gaseous SOBr, name: bromooxosulfur | ωB97M-V//ωB97X-D3(BJ) | change in the cation's energy on relaxing from the neutral's geometry -0.23 eV
Si(001)/SiO$_{2}$/HfO$_{2}$ structure with aluminum incorporated in the gate dielectric, O atom (bonded to 2 Si at 1.63 to 1.65 Å with an angle of 147°; 1.6 Å from the defect's centre; 0.1 Å into the Si from the Si/SiO2 interface at the channel's upper face) at a Si dangling bond (backed by two Si and one O) (charge 0; spin moment 1 μB; 0.6 Å into the Si from the Si/SiO2 interface at the channel's upper face) in a stack | hybrid DFT (HSE06) (remark: one small model of the interface) | intrinsic-atomic-orbital (IAO) charge of O (ground state) -0.89 e
hydrogenated amorphous silicon carbide (a-SiC:H, 42 at.% H, Si$_{40}$C$_{44}$H$_{60}$ cell), one Kr atom | transition-state theory on PBE0-D3(BJ) on r2SCAN+rVV10 geometries (remark: not checked against measurements; the glass is a bond-switching model; uncertain by an order of magnitude or more; a real film may be far more permeable) | log10 of the permeability in mol/(m s Pa) (dilute gas, 25 °C, median over 5 cells) -58.7 | log10 of the permeability in mol/(m s Pa) (dilute gas, 200 °C, median over 5 cells) -42.3 | log10 of the permeability in mol/(m s Pa) (dilute gas, 400 °C, median over 5 cells) -34.0
gaseous HfCp2(OMe)⁻, singlet, anion of: bis(cyclopentadienyl)(methoxo)hafnium | ωB97X-D3(BJ) (remark: more diffuse functions might bind the anion more; the ion is at best metastable) | shortest Hf-C distance (center to ligand) 2.363 Å | longest Hf-C distance (center to ligand) 2.593 Å | Hf-O distance 2.010 Å | Cp-Hf-Cp angle 132 degrees | smallest Cp-Hf-O angle 109 degrees | largest Cp-Hf-O angle 119 degrees
reconstructed, initially clean β-Ga$_{2}$O$_{3}$(010) slab with 2 Cl substituted for each of 7.3 O atoms per nm², 1.37 nm^2 surface supercell | r2SCAN+rVV10 (remark: a rebuilt layer, which a real surface needn't reach) | highest occupied level of the slab's upper half (relative to vacuum) -8.29 eV | lowest unoccupied level of the slab's upper half (relative to vacuum) -4.54 eV
hydrolytic cleavage of the gallium–phosphorus bond of the GaP model compound Ga(OH)$_{2}$(H$_{2}$O)-PH$_{2}$ by H$_{3}$O⁺ in aqueous acid, 3 extra explicit H2O, [etchant] = 1 M, hydrolysis pathway | ωB97M-V/C-PCM//B3LYP-D4 (remark: this method missed its lab check; in ωB97M-V/SMD it lies below a neighboring minimum, so is no barrier from that side; includes the metal's uptake of water; the metal may hold too few waters) | Gibbs energy of the second transition state relative to the separated reactants (Ga-P breaks, 25 °C) -10.6 kJ/mol
P-substituted 3C-SiC (F-43m) at a doping level of 1.5×10²¹ atoms/cm³ (3.12% of Si lattice positions), periodic dopants in charge state q = 0, undoped lattice parameters from r2SCAN, w/o SOC | LAK on r2SCAN geometries (remark: not checked against measurements) | shift of the valence band edge on doping (aligned at the host's cores) -0.052 eV | spectral weight kept by the valence band edge 99 % | share of the valence band edge on P 0.8 % | shift of the conduction band edge on doping (aligned at the host's cores) -0.096 eV | spectral weight kept by the conduction band edge 99 % | share of the conduction band edge on P 4.7 %
gas-phase abstraction Pt(MeCp)(CH3)3 + NH2 → Pt(cyclo[C(CH2)CHCHCHCH])(CH3)3 + NH3 | PBE0-D3(BJ)//ωB97X-D3(BJ) (remark: the same calculation in ωB97M-V missed its lab check on transition metals' reaction enthalpies) | reaction enthalpy at 298 K -64.9 kJ/mol
amorphous InGaZnO_x (In/Ga/Zn molar ratio 3/1/2), Ga atom (bonded to 5 O; 3.95 Å from the defect) at an O vacancy holding one H (charge -1; as H on metal; the missing O was bonded to 2 In, 1 Ga and 1 Zn; nearest metals Zn at 1.9 Å, Ga at 2.0 Å, In at 2.1 Å, In at 2.4 Å and Ga at 3.4 Å) | HSE06 on r2SCAN geometries (remark: such values missed their lab check; a learned potential made the glass; it may ionize in a larger cell; metals trap two of the electrons, and in HSE06 such forms are almost never as stable as charge +1) | quadrupole coupling C_Q of ⁷¹Ga -23.7 MHz
the aqueous cleavage of the Si-N bond of SiH(NH2)2-NHSiH3 (a cluster model of hydrogen-rich nitride or polysilazane) by acid hydrolysis with H3O⁺, 3 further explicit waters, etchant at 1 mol/L, associative path | ωB97M-V/SMD//B3LYP-D4 (remark: this method missed its lab check) | electronic energy of the product complex relative to the separated reactants -189.6 kJ/mol
VRh3 (Pm-3m), (111) top surface, current along [10-1], single crystal with fully diffuse surfaces | r2SCAN + a Boltzmann size-effect model (remark: not checked against measurements; its bulk resistivity comes from a calculation that missed its lab check) | thin-film resistivity at 295 K (5 nm thick) 19.3 μΩ cm | thin-film resistivity at 295 K (10 nm thick) 14.9 μΩ cm | thin-film resistivity at 295 K (20 nm thick) 12.5 μΩ cm
polar orthorhombic (Pca21) ZrO2 with Mg on 6.25% of the cation sites and compensating vacancies on 3.12% of the O sites, stress-free, one quasi-random Zr30Mg2O62 cell | r2SCAN+rVV10 (remark: not checked against measurements) | mean optical permittivity 4.89
HfO$_{2}$(001) (monoclinic, aminated, 3.8 bridging NH$_{2}$ + 3.8 bridging OH per nm²), surface Hf atom (bonded to 5 O and N; 1.3 Å below the surface's top heavy atom; one of 4 alike) | r2SCAN ΔSCF on r2SCAN+rVV10 geometries (remark: its lab check passed, but had no case like this; the surface is metastable, as it has a lower form; its calibration, in a metal, may not carry over; less sure for a transition metal in a compound) | core-level Hf 4f7/2 binding energy (from the vacuum level, calibrated to one measured line) 20.60 eV
gas-phase dissociative ionization e⁻ + BMe2(OH) → BMe(OH) + CH3⁺ + 2 e⁻ | CCSD(T)//ωB97X-D3(BJ) (remark: not checked against measurements) | thermochemical threshold energy at 0 K 14.19 eV
wurtzite CdSe (P63mc), Cu on Cd's site, with the pure elements as reservoirs | hybrid DFT (HSE06) (remark: not checked against measurements) | formation energy with Fermi level in mid gap 1.56 eV | most stable charge with Fermi level in mid gap -1 e | formation energy with Fermi level at valence band top (charge 0) 1.70 eV | formation energy with Fermi level at valence band top (charge -1) 2.35 eV
C$_{2}$H$_{4}$* → CH$_{2}$CH* + H* on Rh(111) | rev-vdW-DF2 (remark: not checked against measurements) | reaction energy (each species adsorbed separately) -0.07 eV